PBEsol run on CdHgSSe (space group P3m1, No. 156), I_Se center, substituted fraction x = 1/9 finished: theoretical ε(lowest unoccupied) − ε(highest occupied) = 0.000 eV